Computed values

Q: What does HISS give for a Si vacancy near the SiO₂/4H-SiC(0001) and (000-1) interfaces (0.7 Å into the 4H-SiC from interface 1, the Si face, (0001), of 4H-SiC against SiO2, at a site bonded to 3 C + 1 O) (remark: one site in one model; the defect moves or rebonds away from this site; includes a wider rearrangement of the stack; the same calculation in HSE06 missed its lab check)?
A: The position of the +2/+1 charge transition level relative to the valence-band maximum of 4H-SiC is 1.38 eV and the position of the +1/0 charge transition level relative to the valence-band maximum of 4H-SiC is 2.69 eV.